Simulation summary

formula, symmetry, method, remark, "E_mix (ref. Sr3Ti2RuO9 and Sr3Zr2RuO9, both P-3m1) [meV/atom]"
RuTiZrSr3O9, P3m1, MACE-MPA-0 (machine-learned potential), doubtful: the cell and its end members may not have kept one structure, -0.232